Crystal, Space group, Method, Mean electron mass [m_e]
scandium gallium indium oxide (ScGaIn₂O₆), R3, WC, 0.28